Calculated properties

Calculations on Ag4FeHf5 (P4/mmm) with GGA-PBEsol yield a theoretical density of 12.67 g/cm3, a ⟨d_NN⟩ of 2.868 Å, a unit cell dimension a of 3.056 Å, a lattice parameter c of 19.36 Å and an average distance from the Hf site to its first coordination shell of 3.058 Å.
Calculations on In5GaP3Sb3 (P3m1) with SevenNet-0 (machine-learned potential) yield an elastic stiffness constant C44 of 10.38 GPa, a Poisson's ratio (Hill) of 0.352, a theoretical Vickers hardness (H_v, empirical model) of 1.997 GPa, a v_L (polycrystal) of 3.389 km/s, a shear sound speed (polycrystalline) of 1.620 km/s and a Θ_D (elastic) of 174.1 K.
Calculations on Co2CrGe (P4/mmm) (at 4 GPa) with GGA-PBEsol yield a unit cell dimension a of 3.896 Å, a lattice parameter c of 2.949 Å, a theoretical density of 8.998 g/cm3, a ⟨d_NN⟩ of 2.443 Å, a shortest bond length from Ge to its first coordination sphere of 2.443 Å and a maximum first-shell Ge–neighbour separation r_max of 2.949 Å.
Calculations on LiZrIrSi (F-43m) with SCAN+rVV10 yield a conduction-band effective mass of 0.44 m_e.
Calculations on Si13C (Imm2) (at 15 GPa) with MEAM (force field) yield a volume of 16.6 Å^3/atom.
Calculations on Al5PSb4 (I-4) (at 3 GPa) with r²SCAN yield a Voigt–Reuss–Hill shear modulus of 36.05 GPa, a modulus of elasticity (Hill average) of 93.05 GPa, an elastic stiffness constant C11 of 114.7 GPa, an elastic stiffness constant C12 of 49.69 GPa and an elastic stiffness constant C13 of 57.74 GPa.
With PBEsol+SOC, we obtain for IrNa4S4 (C2/m) (remark: not the ground state) a N(E) within ~0.2 eV of E_F of 0.707 states/eV per atom, a largest on-site spin moment of 0.873 Bohr magnetons and a maximum magnitude of the site-projected orbital moment of 0.233 Bohr magnetons.
Calculations on PtNi (Amm2) (+1% uniaxial strain along [001]) with CHGNet 0.3.0 (machine-learned potential) yield an E_strain of 0.404 meV/atom and a σ_uniaxial (tensile > 0) of 1.028 GPa.